| Crystal | Symmetry | System | experiment | Method | Remark | Result |
|---|---|---|---|---|---|---|
| La₂Au₃Zn₆ intermetallic | #157 | Au_Zn⁰ defect (8-fold site), 33-atom supercell, elemental reference states | - | HSE | doubtful: it includes the strain energy of another functional's geometry | E_form -0.44 eV |
| HNiOCl | #186 | (112̄0) surface plane, 8.3 Å thick film | - | r²SCAN+rVV10 | - | surface energy 0.66 J m⁻² |
| ordered MoS₀.₇₅Se₀.₇₅Te₀.₅ | #8 | V_S⁰ defect (site 3 of 3), 24-atom supercell, elemental reference states | - | PET-OMat-S+D3(BJ) (machine-learned potential) | - | E_form 3.80 eV |
| HfZr₄CN₄ | #44 | (010) surface plane, 9.1 Å thick film | - | r²SCAN+SOC | - | vacuum work function 2.19 eV |
| ScIrO₄ (scandium iridium oxide) | #14 | - | - | WC | - | density of states within about 0.4 eV of the Fermi energy 0.583 states/eV per atom |
| ordered Si₀.₇₅Ge₀.₂₅SSe | #1 | - | - | rev-vdW-DF2 | - | average volume per atom 25.2 Å3/atom |
| Co₃CuAl₄ intermetallic | #123 | - | - | r²SCAN+rVV10 | - | ΔEf -0.46 eV atom⁻¹ |
| In4N3P | P3m1 | Sn substituting for In (site 2 of 4), 1 in 16 | - | DFT-LDA | - | density of states within about 0.4 eV of the Fermi energy 0.108 states/eV per atom |
| SrCa₂Zn₉ intermetallic | #12 | - | - | SG4 | - | density of states within about 0.4 eV of the Fermi energy 0.430 states/eV per atom |
| ordered Hf₀.₂₅Zr₀.₇₅Se₁.₅Te₀.₅ | #8 | Br_Se defect (site 4 of 6), 1 of 24 replaced | - | HSE06+D3(BJ) | - | computed maximum gap around the Fermi energy 0.344 eV; computed electronic gap between occupied and empty levels 0.000 eV |
| Hf5ZrIr4Cu2 | C2/m | - | - | SevenNet-0 (machine-learned potential) | doubtful: it relaxed to a cell whose proportions differ from the given one's by over 8% | average volume per atom 17.7 Å3/atom |
| uraninite (uranium(IV) oxide) | - | H_O defect, 1 of 16 replaced | - | GGA-PBEsol | doubtful | density of states within about 0.4 eV of the Fermi energy 1.491 states/eV per atom; degree of spin polarisation around EF 84.96 % |
| Cu₂SiSeTe₂ | #36 | (010) surface plane, 7.0 Å thick film | - | MACE-MPA-0 (machine-learned potential) | - | surface energy 0.07 J m⁻² |
| K₂BC₃N₃ | #43 | (010) surface plane, 10.0 Å thick film | - | DFT-LDA | doubtful: it includes the strain energy of another functional's geometry | surface energy 0.26 J m⁻² |
| LiBi₃O₄At₂ | #5 | N_O defect, 1 of 12 replaced | - | r²SCAN | - | computed maximum gap around the Fermi energy 1.421 eV; computed electronic gap between occupied and empty levels 0.000 eV |
| Sc₄AsSe₄ | #87 | - | - | HSE | - | density of states within about 0.2 eV of the Fermi energy 0.246 states/eV per atom |
| NiAl₂ intermetallic | #139 | (100) surface plane, 6.0 Å thick film | - | r²SCAN | - | surface energy 1.64 J m⁻² |
| Cs₂ThI₆ (cesium thorium iodide) | #164 | (101̄0) surface plane, 7.2 Å thick film | - | HISS+SOC | - | computed band-gap energy 4.32 eV |
| LaCuO3 | R-3c | S substituting for O, 1 in 24 | - | DFT-LDA | - | density of states within about 0.4 eV of the Fermi energy 0.270 states/eV per atom |
| Ga₅N₄As | #160 | V_N⁰ defect (site 4 of 4), simulation box of 30 atoms | - | DFT-LDA | - | density of states within about 0.4 eV of the Fermi energy 0.192 states/eV per atom |
| LaIr₂Al₂ intermetallic | #129 | (100) surface plane, 8.5 Å thick film | - | optB88-vdW | - | computed band-gap energy 0.00 eV |
| Sr5Si4 | C2/m | (010) surface, 9.6 Å film | - | GGA-PBEsol | - | surface energy 0.89 J m⁻² |
| zinc indium selenide | #111 | - | ZnIn2Se4 (defect chalcopyrite, I-4): band gap = 1.82 eV (298 K) | BLYP | - | computed band-gap energy 0.94 eV |
| YPt₂Ge₂ (yttrium platinum germanide) | #129 | V_Pt⁰ defect (4-fold site), 30-atom supercell, elemental reference states | - | HSE | doubtful: it includes the strain energy of another functional's geometry | E_form 1.42 eV |